Al₈P₄As₃Sb (space group P3m1, #156) by PBEsol (remark: doubtful: the gap is so narrow that the bands may be inverted) -> direction-averaged hole mass mh (harmonic mean) 0.279 m₀
Cu2AuIn4 (space group C2/m) by HSE06 -> DOS within ~0.2 eV of EF 0.320 states/eV per atom
W₂Si₃C₅ (space group Imm2, #44), +3% uniaxial strain along [010] by r2SCAN (remark: doubtful: the cells may differ in a second way, such as a distortion that only some of them made, so their differences needn't come from the stated change) -> DOS within ~0.2 eV of EF 0.417 states/eV per atom, strain energy 11.20 meV per atom, applied uniaxial stress (σ > 0 for tension) -1.068 GPa
CaC₂ (space group I4/mmm, #139), at 2 GPa by PBEsol -> calculated direct band gap 2.075 eV
Zn2SeO (space group P-4m2) by MACE-MPA-0 (machine-learned potential) -> elastic constant C44 34.93 GPa, Poisson's ratio (Hill) 0.344, aggregate compressional wave velocity VP 4.635 km/s, polycrystalline transverse sound velocity 2.261 km/s, Debye characteristic temperature from elastic data 293.6 K
In₂PAs (space group Pm, #6), +1.6% biaxial strain in the (001) plane by GFN1-xTB (tight binding) -> strain energy 4.076 meV per atom, average of the two in-plane principal stresses (tension taken as positive) 1.513 GPa
K₂LiSb (space group Cmcm, #63) by WC -> direction-averaged hole mass mh (harmonic mean) 1.573 m₀
TiZnMg₂ (space group P4/mmm, #123) by PBEsol+DMFT -> largest lasting magnetic moment of any d shell in the paramagnetic regime 0.962 μ_B, largest unscreened (instantaneous) d-shell local moment 2.043 μ_B, quasi-particle mass in units of the bare band mass 1.801
TaPtSe₃Te (space group Cm, #8), -2% biaxial strain in the (100) plane by rev-vdW-DF2 -> DOS within ~0.2 eV of EF 0.579 states/eV per atom, strain energy 7.266 meV per atom, average of the two in-plane principal stresses (tension taken as positive) -2.551 GPa
TiMn₂Pt (space group P4/mmm, #123), spins up-down-up-down by r2SCAN -> max. atomic spin moment ms 3.274 μ_B
C₁₀H₄F₃NO₂S (space group P2₁/c, #14), at 2 GPa by r2SCAN+D3(BJ) (remark: doubtful) -> direction-averaged hole mass mh (harmonic mean) 4.528 m₀
AuFeClBr3 (space group P1) by PBEsol -> theoretical density 4.921 g/cc, average nearest-neighbor distance ⟨dNN⟩ 2.305 angstrom, unit-cell parameter a 5.804 angstrom, b lattice parameter 5.828 angstrom, c 6.552 angstrom, mean distance d_avg of the 4 nearest atoms from the Au site 2.780 angstrom